- Hf2VPd2Ni2As4 (Pm, no. 6): PBEsol+DMFT largest long-lived d-shell local moment in the paramagnetic state 1.487 Bohr magnetons, largest instantaneous d-electron local moment 2.333 Bohr magnetons
- W-Mo compound W5Mo3 (P4/mmm, no. 123), neutral W vacancy defect (v_W) (site 2 of 3), 32-atom cell, Mo-rich growth conditions: PET-OMat-S (machine-learned potential) ΔEf 3.20 eV
- Ca-Sc-Ti-Pt compound CaScTiPt2 (I-4m2, no. 119), (100) facet, 8.7 Å thick layer: rev-vdW-DF2 E_vac − EF 3.43 eV
- MoAl5 (R-3c): OFR2 electronic density of states near the Fermi level (within about 0.4 eV) 0.269 states/eV per atom